Simulation summary

r²SCAN+U run on Cu₃FeGaRh₃O₉ (P3m1) finished: noncollinear stabilization energy with the crystal structure held fixed = 0.7 meV per magnetic atom, ΔE = E(FM) − E(lowest order, noncollinear included) = 7 meV per magnetic atom